With HSE06-D3(BJ)//r²SCAN+rVV10, we obtain for the etch step (*O)2SiF2 + ClF3(g) → (*O)SiF3 + *OClF2 (ClF3 breaking the Si-O back bond) on amorphous SiO2 with 4.1 F per nm² (at the Si that starts bonded to F at 1.56, F at 1.58, O at 1.60 and O at 1.61 Å, whose 1.61 Å bond breaks, 1.45 nm² cell) (remark: not checked against measurements; one patch of a glass that a learned potential made; one site of one small amorphous model; the surface is metastable, as it has a lower form) an adsorption energy ΔE_ads of the unreacted species (more negative = more strongly bound) of -0.37 eV and an E_rxn (product minus isolated reactants) of -0.11 eV.

With r²SCAN on r²SCAN+rVV10 geometries, we obtain for a surface O atom (bonded to 2 Hf, and to Si of the adsorbate; 2.3 Å below the adsorbate-free surface's top heavy atom) beside reacted SiCl4 (split into Cl3Si (on O) and Cl (on Hf)) on amorphous HfO2 with a surface fluorine density of 6.7 nm⁻² (θ = 0.84 nm⁻²) (remark: one small patch, and a learned potential made the glass; the surface is metastable, as it has a lower form; other products may be lower) a ground-state Bader charge of O of -1.52 e and a Bader atomic charge q(O) in the core-hole final state, hole charge counted of -0.90 e.

Calculations on a defect pair of N-site As and Ga-site Fe in wurtzite GaN [P63mc] (charge 0, spin 5/2, about C3v symmetry, nucleus: Ga with 3 N at 1.93 to 1.94 Å and 1 As at 2.27 Å, 3.8 Å from the atom with the most spin, mean of 3 alike) with PBEsol on HSE06 geometries (remark: the isotropic part lacks core polarization) yield a gallium-69 contact hyperfine constant of 10.6 MHz and a dipolar hyperfine coupling T(⁶⁹Ga) (A∥ = A_iso + 2T) of 2.10 MHz.

With hybrid DFT (HSE06), we obtain for Hf on Al's site next to N on O's site in θ-Al2O3 [C2/m] (in its lowest form at each charge) (remark: not checked against measurements) a transition level ε(2−/−) measured from the VBM of 6.29 eV, a pressure coefficient of the (-1/-2) transition level relative to the valence band maximum of 12 meV/GPa and a rate of change with pressure of EC − ET for the (-1/-2) level of 33 meV/GPa.

With hybrid DFT (HSE06), we obtain for a defect pair of Y-site Ge and Y-site Hf in bixbyite Y2O3 (charge -1, spin 1/2, on the Y site with 6 O at a mean 2.28 Å and the Y site with 6 O at a mean 2.28 Å, about C1 symmetry, nucleus: O with 3 Y at 2.14 to 2.21 Å, 3.39 Å from the atom with the most spin) a ¹⁷O isotropic hyperfine coupling constant of -11.9 MHz, an anisotropic part b of the ¹⁷O hyperfine interaction (A∥ = a_iso + 2b) of -2.02 MHz, a Voronoi atomic spin population ρ of 0.026 electrons, a PAW-sphere s spin population of the atom of 0.001 electrons and a p-projected spin magnetization within the atom's PAW sphere of 0.009 electrons.

With r²SCAN-D4/SMD//B3LYP-D4, we obtain for aqueous Si-Ge scission with HF2⁻ as the etching species (SiH2(GeH3)-GeH3 cluster for SiGe) (microsolvated by 6 extra waters, 1 mol/L etchant, associative route) (remark: this method missed its lab check; no saddle was found, so a constrained structure stands in for it) a ΔG_TS2 relative to the free reactants (Si-Ge breaking, T = 25 °C) of 87.6 kJ/mol and a third transition-state free energy at 25 °C for silicon–fluorine bond formation with hydrogen transfer, referenced to infinitely separated reactants of 90.2 kJ/mol.

Calculations on gaseous RuF(CO)4 (name: tetracarbonylfluororuthenium) with G0W0@ωB97X-D3(BJ)//ωB97X-D3(BJ) (remark: not checked against measurements) yield a vertical ionization energy from occupied level 13 (counted from the HOMO, degenerate levels as one) of 16.9 eV, a vertical ionization energy from occupied level 14 (counted from the HOMO, degenerate levels as one) of 17.2 eV, a vertical ionization energy from occupied level 15 (counted from the HOMO, degenerate levels as one) of 19.7 eV, a vertical ionization energy from occupied level 16 (counted from the HOMO, degenerate levels as one) of 20.0 eV, a vertical ionization energy from occupied level 17 (counted from the HOMO, degenerate levels as one) of 32.8 eV and a vertical ionization energy from occupied level 18 (counted from the HOMO, degenerate levels as one) of 35.7 eV.

Calculations on an O atom (of a hydroxyl; neighbours In at 2.02 Å (which has 4 O), In at 2.12 Å (5 O); H at 0.996 Å; 1.0 Å from the defect) at interstitial H (charge +1; as a hydroxyl; nearest metals Zn at 2.4 Å, In at 2.5 Å, In at 2.7 Å, In at 2.7 Å and Zn at 3.6 Å) in low-density amorphous InGaZnO4 (5.24 g/cm³) (smeared by 1 eV, energy axis anchored to the peak position measured for ZnO) with LAK with a full core hole on r²SCAN geometries (remark: not checked against measurements; a learned potential made the glass) yield a maximum cross-section σ_max of the 1st of 2 O K-edge absorption peaks of 0.59 Mb and an O K-edge absorption cross section at the 2nd of 2 peaks of 1.37 Mb.

Calculations on the reaction Si-O + H2S → Si-SH + H-O of one molecule with one Si-O bond in Si2N2O glass (one 1.63 Å bond screened for low saddle-point and product energies, nearest neighbours 3 O plus 1 N for the attacked Si and 2 Si for the leaving O, whose bond angle is 120°) with r²SCAN+rVV10 (remark: a learned potential made the glass; the attacked bond doesn't fully break) yield a ZPE of the transition state minus that of the free gas and the empty glass of 0.01 eV and a reaction-energy zero-point correction ΔZPE (free gas and pristine glass as reference) of 0.17 eV.

Calculations on H2_ads → 2 H_ads on Ir(111) (preadsorbed Cp, 1.2 nm⁻²) (simulation cell of 1.61 nm² in the surface plane) with harmonic transition-state theory on optB88-vdW//rev-vdW-DF2 (remark: the same calculation in rev-vdW-DF2 missed its lab check on clean surfaces' barriers; the saddle is mainly another motion than the bond's breaking) yield a log10 k_fwd (s⁻¹) at 200 °C of 10.8, a log10 k_fwd (s⁻¹) at 300 °C of 11.1, a log10 k_fwd (s⁻¹) at 400 °C of 11.3, a log10 kb (s⁻¹ per site, unit coverages) at 300 °C of 6.1 and a log10(sr) at 300 °C, with sr the reactive sticking coefficient without blocking by the layer of -1.0.

With optB88-vdW//rev-vdW-DF2, we obtain for the elementary step Al(acac)(N(CH3)2)2* → Al(N(CH3)2)2* + acac* over RuAl(110) with mixed Al/Ru termination (acac: acetylacetonate) (remark: this method puts whole depositions too far uphill) a reaction energy relative to isolated adsorbed species, without coadsorbate interactions of 0.65 eV.

With transition-state theory with Eckart tunneling on ωB97M-V//ωB97X-D3(BJ), we obtain for the gas-phase abstraction Pt(MeCp)(CH3)3 + O → Pt(MeCp)(CH2)(CH3)2 + OH (remark: not checked against measurements) a log10 k_HPL at 100 °C (k in cm³/molecule/s) of -12.7, a log10 k_HPL at 200 °C (k in cm³/molecule/s) of -12.6, a log10 k_HPL at 300 °C (k in cm³/molecule/s) of -12.5 and a log10 k_HPL at 400 °C (k in cm³/molecule/s) of -12.4.

With DFT (r2SCAN), we obtain for an O atom (bonded to 3 Ga and 1 Zn; 2.91 Å from the defect) at an O vacancy holding one H (charge +1; as H on metal; the missing O was bonded to 2 Ga and 1 Zn; nearest metals Ga at 1.7 Å, Zn at 2.0 Å, Ga at 2.5 Å, Zn at 2.9 Å and Ga at 3.1 Å) in Ga-Zn-O in the amorphous phase (Ga:Zn at. ratio 2:1) (remark: not checked against measurements; a learned potential made the glass; includes a lasting rearrangement of the glass; without the cell's charged background, about 0.2 eV higher per unit of positive charge; with the core hole its sign may differ) an initial-state O 1s binding energy relative to the average for oxygen in the defect-free film of 0.10 eV and an initial-state oxygen 1s core-electron binding energy minus that of the same atom without the defect of -0.15 eV.

With harmonic transition-state theory on r²SCAN+rVV10//rev-vdW-DF2, we obtain for the splitting of Co(CH2CHCH2)(CO)3* into Co(CO)3* and CH2CHCH2* on the silicon-terminated (111) face of CoSi2 already carrying 6.1 adsorbed cobalt atoms per square nanometer (simulation cell of 1.49 nm² in the surface plane) (remark: the same calculation in rev-vdW-DF2 missed its lab check on clean surfaces' barriers; a bond is so stretched that an adsorbate may be little more than its pieces; may include the slab's own magnetism; the barrier may be far too high, as the path may not begin at the reactant's lowest pose; a lower path, on which other bonds change too, may exist; only an estimate, as no saddle converged; may be too fast, as any rise to the separated fragments isn't counted) a log10 k_fwd (s⁻¹) at 200 °C of -1.7, a log10 k_fwd (s⁻¹) at 300 °C of 0.7 and a log10 k_fwd (s⁻¹) at 400 °C of 2.4.

Calculations on the reaction Rh(EtCp)(CO)2* → Rh(EtCp)(CO)* + CO* on Rh(111) precovered with 7.6 CO per nm² (simulation cell of 1.57 nm² in the surface plane) with harmonic transition-state theory on optB88-vdW//rev-vdW-DF2 (remark: the same calculation in rev-vdW-DF2 missed its lab check on clean surfaces' barriers; may be too fast, as any rise to the separated fragments isn't counted) yield a log10 k_fwd (s⁻¹) at 200 °C of 12.0, a log10 k_fwd (s⁻¹) at 300 °C of 12.1 and a log10 k_fwd (s⁻¹) at 400 °C of 12.2.

With PBEsol ΔSCF on r²SCAN+rVV10 geometries, we obtain for an O atom (bonded to C and Hf, and to Ru of the surface; one of 3 alike) of intact adsorbed Hf(OtBu)4 on adsorbate-free Ru(0001) (θ = 0.63 nm⁻²) (remark: its lab check passed, but had no case like this) an O 1s binding energy (referenced to the Fermi level, calibrated to one measured line) of 531.02 eV.

Calculations on a Zn atom (neighbours O at 1.96, 1.99, 2.04 and 2.04 Å; nearest metal Ga at 2.66 Å; 2.51 Å from the defect) at interstitial H (charge +1; as a hydroxyl; nearest metals Ga at 2.3 Å, Ga at 2.4 Å, Zn at 2.5 Å, Zn at 2.6 Å and Ga at 3.1 Å) in a-In–Ga–Zn–O with cation ratio In:Ga:Zn = 1:4:1 with LAK ΔSCF on r²SCAN geometries (remark: not checked against measurements; a learned potential made the glass; without the cell's charged background, about 0.2 eV higher per unit of positive charge) yield a ΔBE(Zn 2p) relative to the Zn mean in the defect-free film of 0.04 eV.

Calculations on the ligand transfer F* + Al(CH3)3 → CH3* + AlF(CH3)2, which hands CH3 to a top Hf atom (originally bonded to 6 F; already with 2 CH3 in place of as many F) on (100) HfF4 (lateral cell area of 1.52 nm²) with rev-vdW-DF2//r²SCAN+rVV10 (remark: not checked against measurements; the ligand ends on another atom; the product has a lower form) yield a ΔE (separated reactants → separated products) of 1.19 eV.

With HSE06 on r²SCAN geometries, we obtain for a Zn atom (bonded to 4 O; 2.51 Å from the defect) at an O vacancy (charge +2; the missing O was bonded to 1 Ga and 3 Zn; nearest metals Ga at 2.1 Å, Zn at 2.3 Å, Zn at 2.4 Å, Zn at 2.5 Å and Zn at 3.2 Å) in amorphous Ga-Zn oxide (Ga:Zn = 1:2) (remark: such values missed their lab check; a learned potential made the glass) a QCC C_Q for Zn-67 of 25.1 MHz.

Calculations on a defect pair of C-site F and antisite Si on the C sublattice in 4H-SiC [P63mc] (4H polytype, charge -1, C1 symmetry, atom: the defect's F, with 1 Si as neighbours) with RPBE at r²SCAN's lattice (remark: the structure may be metastable in r2SCAN) yield a highest single-atom vibrational wavenumber with all other atoms frozen of 651 cm^-1.

Calculations on Ge-site Au in rutile GeO2 (charge -1, spin 1, about D2h symmetry, nucleus: Ge with 6 O at 1.84 to 1.91 Å, 3.44 Å from the atom with the most spin, mean of 4 alike) with DD-PBE0 on HSE06 geometries (remark: the isotropic part lacks core polarization) yield an isotropic hyperfine coupling A_iso of the ⁷³Ge nucleus of -0.41 MHz and a uniaxial part (A∥ − A_iso)/2 of the Ge-73 hyperfine tensor of -0.12 MHz.

Calculations on a shorted capacitor of wurtzite Zn0.67Mg0.33O (0001) between Al-ended CoAl(001) electrodes (8 cation planes thick, ordered alloy with zigzag chains of the rarer cation, CsCl-type CoAl strained to fit the film, single domain) with r²SCAN+rVV10 (remark: not checked against measurements) yield an average out-of-plane polar cation–anion displacement in the bulk of 0.61 Å.

With PBEsol on r²SCAN geometries, we obtain for Ca diffusing by the vacancy mechanism in V2AlC [P63/mmc] (occupying the Al lattice site, associated with a missing Al atom) (remark: the same calculation in r2SCAN missed its lab check; an upper bound) an activation energy for diffusion with a frozen-in vacancy concentration of 0.59 eV.

Calculations on AlCl2I on the Al/Cu-terminated η2-CuAl(001) surface, with a the longest and b the shortest cell axis with optB88-vdW//rev-vdW-DF2 (remark: the same calculation in rev-vdW-DF2 missed its lab check) yield an E_ads (negative if bound) of -2.39 eV and a formation energy w.r.t. Al(s) + HCl(g) + HI(g) + H2(g) of -5.55 eV.